Within PBEsol on HSE06 geometries, the complex formed by Be at the Si position and Ti at the Si position in 4H-SiC (4H polytype, charge -1, spin 1/2, on the hexagonal site of Si and the quasi-cubic site of Si, about C1 symmetry, nucleus: Si with 4 C at 1.86 to 1.90 Å, 1.86 Å from the atom with the most spin, the 3rd highest in isotropic coupling's size of 3 such) is found to have a local spin population from Voronoi analysis of 0.008 electrons.